According to MS-B86bl, ordered Ge₀.₂₅Si₀.₇₅ [R3̄] has an electronic density of states near the Fermi level (within about 0.2 eV) of 0.072 states/eV per atom.
According to PET-MAD-S 1.6 (machine-learned potential), Ti2Ru3In [P4/mmm] has a formation energy of -0.61 eV atom⁻¹.